Computed values

titanium disilicide (TiSi₂) (P3₂12), Ga(Ti), site fraction 1/9
functional: r2SCAN+SOC
density of states N(E) averaged over approximately E_F ± 0.4 eV: 0.364 states/eV per atom

Co1 Mn4 Ti5 (P4/mmm)
functional: PBEsol
cell volume per atom: 12.7 Å^3/atom